First-principles data

| Crystal | Space group | Case | Theory | Remark | Result |
|---|---|---|---|---|---|
| reaction Co(tmeda)(CH3)Cl* → Co(tmeda)Cl* + CH3* on Co(0001) | - | tmeda: tetramethylethylenediamine | optB88-vdW//rev-vdW-DF2 | the same calculation in rev-vdW-DF2 missed its lab check; only an estimate, as no saddle converged | activation barrier relative to the adsorbed reactant 0.60 eV |
| 2H-WS2 | No. 194 | V_S-V_W, polytype 2H, measured unit-cell dimensions, charge q = -2 | r2SCAN | the ground state's spin is unsure | atoms-in-molecules (AIM) charge of one sulfur atom 1.9 Å from the defect's center -0.63 e; average Bader charge of 2 S atoms 2.5 Å from the defect center -0.67 e; average Bader charge of 2 W atoms 2.5 Å from the defect center 1.24 e; average Bader charge of 2 S atoms 3.3 Å from the defect center -0.73 e; average Bader charge of 2 W atoms 3.4 Å from the defect center 1.41 e; average Bader charge of 2 S atoms 3.5 Å from the defect center -0.64 e |
| 4H-SiC | P63mc | Sc on Si's site next to interstitial C, 4H polytype, charge +1, on the Si site with 4 C at 1.88 to 1.89 Å and the C site with 4 Si at 1.89 Å, atom: C with 1 C at 1.26 Å, 1 Si at 1.82 Å and 1 Sc at 2.23 Å, part of the defect | r2SCAN ΔSCF | such values missed their lab check | C 1s XPS chemical shift vs. the mean of all carbon sites in the defect-free crystal 1.53 eV; initial-state contribution to the C 1s core-level shift relative to the average over C sites in the perfect crystal 2.16 eV; screening contribution to the C 1s binding-energy shift vs. the carbon site average in the pristine crystal -0.63 eV |
| oxygen interstitial defect in amorphous In-Ga-Zn oxide of metal composition In:Ga:Zn = 2:1:2 | - | average over sites | HISS | a learned potential made the glass; not checked against measurements; it may sooner change its charge at most sites; a lower hop is often missed | lowest single-hop barrier (charge 0, the O-O bond passes to another pair of O) 1.74 eV |